Computed values

1. NiAl [Pm-3m], step along [1-10] on the (110) surface, unreconstructed, one layer high, from the vicinal (5 5 -1) surface with terraces 14.3 Å wide, second lowest-energy edge termination in PBEsol at midway chemical potentials, whose least coordinated atom is Ni with 7 neighbours, with 0.5 fewer Al atoms per period than the crystal and its terraces would have, mean over the Ni atoms with 10 neighbours within 2.98 Å: PBEsol outward displacement from the bulk site (normal to the vicinal surface) -0.12 Å, mean change in its bond lengths from the bulk -1.6 %, centre of its occupied d states (relative to the Fermi level) -1.97 eV
2. Mo [Im-3m], (110) surface, 15.6 Å slab, relaxed in the 1×1 cell, cut between atomic planes 2.23 Å apart, for the Mo atom 2.13 Å below the outermost atom: r²SCAN outward displacement from the bulk site 0.02 Å, lateral displacement from the bulk site 0.00 Å, Bader charge 0.05 e, shortest Mo-Mo distance 2.646 Å
3. CoSi2, loosely packed step along the [11-2] direction on the (111) facet, fluorite structure, unreconstructed, terrace ending in a whole Si-Co-Si layer, one layer high, from the vicinal (132) surface with terraces 7.5 Å wide, second lowest-energy edge termination in PBEsol at midway chemical potentials, whose least coordinated atom is Si with 5 neighbours, stoichiometric, for the Co atom with 6 neighbours within 2.76 Å: PBEsol outward displacement from the bulk site (normal to the vicinal surface) 0.02 Å, mean change in its bond lengths from the bulk -0.3 %, centre of its occupied d states (relative to the Fermi level) -1.95 eV
4. RuAl [Pm-3m, no. 221], step running parallel to [011] on Al-terminated (100) terraces, unreconstructed, one layer high, from the vicinal (5 -1 1) surface with terraces 10.5 Å wide, second lowest-energy edge termination in PBEsol at midway chemical potentials, whose least coordinated atom is Al with 4 neighbours, with 1 more Al atom per period than the crystal and its terraces would have, mean over the Al atoms with 9 neighbours within 3.09 Å: PBEsol outward displacement from the bulk site (normal to the vicinal surface) -0.16 Å, mean change in its bond lengths from the bulk -2.0 %
5. Ru [P63/mmc, no. 194], alternating A- and B-type close-packed steps on the (0001) surface, unreconstructed monatomic steps, vicinal (01-14) surface, terrace width 4.7 Å, averaged over the two alternating steps and over Ru atoms with coordination number 7 (cutoff 3.15 Å): PBEsol outward displacement from the bulk site (normal to the vicinal surface) -0.14 Å, mean change in its bond lengths from the bulk -2.5 %, centre of its occupied d states (relative to the Fermi level) -2.58 eV
6. MoSi2, step along [1-10] on the (110) surface, C11b structure, unreconstructed, one layer high, from the vicinal (1 1 -1) surface with terraces 7.8 Å wide, lowest-energy edge termination in PBEsol at midway chemical potentials, whose least coordinated atom is Si with 5 neighbours, with 1 more Si atom per period than the crystal and its terraces would have, for the Mo atom with 9 neighbours within 3.13 Å: PBEsol outward displacement from the bulk site (normal to the vicinal surface) -0.05 Å, mean change in its bond lengths from the bulk -1.0 %, centre of its occupied d states (relative to the Fermi level) -2.60 eV